Simulation summary

According to r²SCAN+SOC, the (110) surface plane of Ca2PdAu in Fm-3m, No. 225 (film 5.0 angstroms in thickness) has a WF of 2.58 eV.